{"compound": "Ga4SbAs2P", "space_group": "P-42m", "method": "GGA-PBE", "volume [Å³ per atom]": 24.5}